We ran DD-r2SCAN on Hᵢ-Mg(Al) in alpha-alumina (R3̄c, No. 167) (total magnetization (μB): 0 for q = 0, 1 for q = -1, metastable minimum for q = 0) (remark: one charge is never the lowest (negative U); one vibration describes it poorly; such values missed their lab check) and found that its dimensionless Huang–Rhys coupling constant S for the defect relaxing in charge state 0 from its charge -1 geometry is 29, its effective mode energy in charge state 0, one-dimensional 0/-1 configuration coordinate is 167 meV and its effective mode energy in charge state -1, one-dimensional 0/-1 configuration coordinate is 72 meV.
We ran HISS on Fᵢ-Al(Si) in 4H-silicon carbide (at a hexagonal (h) Si lattice site, total spin moment 0 μB in the 0 charge state and 1 μB in the -1 charge state, a metastable rather than ground state in the 0 charge state) (remark: one charge is never the lowest (negative U); one vibration describes it poorly; from an extrapolated curve; such values missed their lab check) and found that its dimensionless Huang–Rhys coupling constant S for the defect relaxing in charge state -1 from its charge 0 geometry is 110.
We ran r2SCAN on interstitial H next to interstitial O in beta-Ga2O3 (C2/m) (net spin 0 μB at charge +1 and 1 μB at charge 0) (remark: a lower electronic state was found; one charge is never the lowest (negative U); one vibration describes it poorly; from an extrapolated curve; such values missed their lab check) and found that its dimensionless Huang–Rhys coupling constant S for the defect relaxing in charge state 0 from its charge +1 geometry is 110.
When C(Al) in wurtzite aluminum nitride (P6₃mc, No. 186) (spin magnetic moments of 0 and 1 μB in charge states +1 and 0, respectively) is calculated with HISS (remark: one vibration describes it poorly; from an extrapolated curve; such values missed their lab check), the dimensionless Huang–Rhys coupling constant S for the defect relaxing in charge state 0 from its charge +1 geometry is 71.